At the PBEsol ΔSCF on r2SCAN+rVV10 geometries level, an N atom (in C6H18N3Sn; bonded to 2 C and Sn) of the adsorbed product of the step O-H* + Sn(NMe2)4 → O-Sn(NMe2)3* + HNMe2 on monoclinic HfO2(-111) hydroxylated to 2.3 bridged and 2.3 terminal OH groups/nm² (coverage 0.76 per nm²) (remark: not checked against measurements; the product may have lower forms) shows a N 1s core-level shift relative to N bonded to 2 C and Sn in gas-phase Sn(NMe2)4 of -0.47 eV.

At the PBE0-D3(BJ)/SMD//B3LYP-D4 level, the Si–N scission of a water-solvated silicon nitride cluster (SiF3-NHSiF3) by HF in combination with the H3O⁺ cation (3 further explicit waters, etchant at 1 mol/L, its parts already together, associative path) (remark: this method missed its lab check; in ωB97M-V/SMD it lies below a neighboring minimum, so is no barrier from that side) shows a G_rel of the Si–F bond-forming, H-transfer transition state TS1 (25 °C, zero at separated reactants) of 30.4 kJ/mol.

At the harmonic transition-state theory on RPBE//rev-vdW-DF2 level, the reaction Ru(dmbd)(CO)3* → Ru(CH3C(CH2)C(CH2)CH2)(CO)3* + H* on Al-terminated RuAl(100) precovered with 1.9 CH3CH(CH2)CH3 per nm² (1.61 nm² cell, dmbd: 2,3-dimethylbutadiene) (remark: any barrier to entering the layer is left out; DFT didn't follow the whole path; may be too fast, as any rise to the separated fragments isn't counted) shows a log10 of the reactive uptake coefficient at 300 °C, excluding site blocking by the layer of -27.3.

According to HSE06 on r2SCAN geometries, an In atom (bonded to 4 O; to 5 O without the defect; 3.89 Å from the defect) at interstitial H (charge -1; as a hydroxyl; nearest metals In at 2.6 Å, In at 2.6 Å, In at 2.9 Å, In at 3.2 Å and In at 3.5 Å) in In-Ga-O in the amorphous phase (In:Ga at. ratio 3:1) (remark: such values missed their lab check, which had only other elements; a learned potential made the glass; metals trap two of the electrons, and in HSE06 such forms are almost never as stable as charge +1) has a ¹¹⁵In NMR quadrupolar coupling parameter C_Q of -284 MHz.

According to r2SCAN+rVV10, the reaction O-H* + AlMe2(OiPr) → O-AlMe(OiPr)* + CH4 (first ligand exchange) on hydroxylated ZrO2(-111) of the monoclinic phase, with 4.5 bridging OH groups per nm² (1.33 nm² cell) has a final length of the Al-O bond formed in the reaction of 1.74 angstrom.

According to ωB97M-V with measured sublimation enthalpies, the reaction Ir(acac)3(g) + 9 H2O(g) → Ir(s) + 15 CO(g) + 39/2 H2(g) (acac: acetylacetonate) (remark: this method missed its lab check) has a ΔH(298 K) of reaction of 17.18 eV.

According to r2SCAN on r2SCAN+rVV10 geometries, a surface N atom (bonded to 5 Ta, and to Mg of the adsorbate; 0.5 Å below the adsorbate-free surface's top heavy atom) beside intact adsorbed MgCp2 on bare cubic TaN(100), distorted (coverage 0.65 per nm²) (remark: the thin slab distorts; the surface is metastable, as it has a lower form; partly dissociated, with a bond stretched by over 18%) has a net Bader charge of the nitrogen atom in the ground state of -1.87 e and a Q_Bader of N (final state, incl. core-hole charge) of -1.53 e.

At the RPBE ΔSCF on r2SCAN+rVV10 geometries level, a C atom (bonded to 3 H and Al) of intact adsorbed AlMeCl2 on clean NiSi(010) surface (indexed in Pnma with b as the shortest axis) (coverage 0.89 per nm²) (remark: its lab check passed, but had no case like this; the thin slab distorts; the surface is metastable, as it has a lower form; at best metastable, as a reacted form is lower; a charge-transfer final state, so the main line may lie higher) shows a binding energy of the C 1s photoemission line (zero at the Fermi level, calibrated using one measured line) of 283.64 eV.